Computed values

formula  case  method  remark  vacuum level with the adsorbate relative to that of the adsorbate-free surface [eV]
hydroxylated monoclinic ZrO2(-111), with 4.5 bridging OH per nm²  reacted HexSH (split into C6H13S (on Zr) and H (on O)), coverage 0.75 per nm²  r2SCAN on r2SCAN+rVV10 geometries  other products may be lower  0.00